Calculated properties

PBEsol (partly with r²SCAN force constants) + T-matrix and Boltzmann transport predicts that the Cr$_{\mathrm{Zn}}$ defect in zincite (ZnO) (defect conc. 1E20/cm3, q = +2, 2 unpaired e⁻, excl. free-carrier scattering) (remark: the same calculation in r2SCAN missed its lab check on dopants that give free carriers; leaves out scattering by the defect's spin or reorientation; the longest shear waves are probably too slow) has a mean phonon-defect scattering rate from the mass change alone (0.5 THz) of 0.00053 ns⁻¹ and a mean phonon-defect scattering rate from the mass change alone (1 THz) of 0.0080 ns⁻¹.

HSE06 (partly with r²SCAN force constants) + T-matrix and Boltzmann transport gives the Al$_{\mathrm{Sn}}$ defect in rutile SnO$_{2}$ (P4$_{2}$/mnm) (neutral charge state, 1 unpaired electron, defect concentration 1 × 10²⁰ cm⁻³) (remark: the same calculation in r2SCAN missed its lab check; leaves out scattering by the defect's spin or reorientation) a mean phonon-defect scattering rate from the mass change alone (1.5 THz) of 0.42 ns⁻¹, a mean phonon-defect scattering rate from the mass change alone (2 THz) of 1.3 ns⁻¹, a mean phonon-defect scattering rate from the mass change alone (3 THz) of 7.4 ns⁻¹, a mean phonon-defect scattering rate from the mass change alone (4 THz) of 27 ns⁻¹, a mean phonon-defect scattering rate from the mass change alone (6 THz) of 59 ns⁻¹ and a mean phonon-defect scattering rate from the mass change alone (8 THz) of 33 ns⁻¹.

HSE06 (partly with r²SCAN force constants) + T-matrix and Boltzmann transport gives the Ag$_{\mathrm{Al}}$ defect in wurtzite AlN (defect conc. 1E20/cm3, q = +1, 3 unpaired e⁻, excl. free-carrier scattering) (remark: the same calculation in r2SCAN missed its lab check on dopants that give free carriers; leaves out scattering by the defect's spin or reorientation; from a small supercell, whose images affect the defect strongly) a mean phonon-defect scattering rate from the mass change alone (2 THz) of 1.4 ns⁻¹, a mean phonon-defect scattering rate from the mass change alone (3 THz) of 12 ns⁻¹, a mean phonon-defect scattering rate from the mass change alone (4 THz) of 94 ns⁻¹, a mean phonon-defect scattering rate from the mass change alone (6 THz) of 160 ns⁻¹, a mean phonon-defect scattering rate from the mass change alone (8 THz) of 60 ns⁻¹ and a mean phonon-defect scattering rate from the mass change alone (12 THz) of 67 ns⁻¹.

HSE06 (partly with r²SCAN force constants) + T-matrix and Boltzmann transport gives Zn on Si's site in 4H-SiC (P63mc) (4H polytype, hexagonal (h) Si site, charge -1, 1 unpaired electron, no free-carrier scattering, 1e20 defects/cm³) (remark: the same calculation in r2SCAN missed its lab check on dopants that give free carriers; leaves out scattering by the defect's spin or reorientation; rough, as its electronic state depends on the k-points) a mean phonon-defect scattering rate from the mass change alone (2 THz) of 0.14 ns⁻¹, a mean phonon-defect scattering rate from the mass change alone (3 THz) of 0.85 ns⁻¹, a mean phonon-defect scattering rate from the mass change alone (4 THz) of 3.6 ns⁻¹, a mean phonon-defect scattering rate from the mass change alone (6 THz) of 56 ns⁻¹, a mean phonon-defect scattering rate from the mass change alone (8 THz) of 120 ns⁻¹ and a mean phonon-defect scattering rate from the mass change alone (12 THz) of 53 ns⁻¹.